When the (121) facet of KAu₃Sn₃ in Pmmn is calculated with DFT-r2SCAN, the surface energy γ is 0.47 J m⁻².
When the (101̄1) facet of KY₁₈Cu₅Si₆S₄₂ in R3 is calculated with DFT-r2SCAN, the surface energy γ is 0.57 J m⁻².
When the (102) facet of Ga₂GeTe in I4̄2d is calculated with r2SCAN+rVV10, the surface energy γ is 0.76 J m⁻².
When the (011̄8) facet of CuPt-ordered InGaP₂ in R3m is calculated with DFT-r2SCAN, the surface energy γ is 0.75 J m⁻².